According to PBEsol, grain-boundary Ti in fcc Cu (Σ17 symmetric tilt, (410) plane, [001] axis) (area per solute atom of 0.79 nm²) (remark: the same calculation in r2SCAN missed its lab check) has a minimum segregation energy over all sites, relative to a substitutional site in bulk Cu (negative if bound) of -0.81 eV.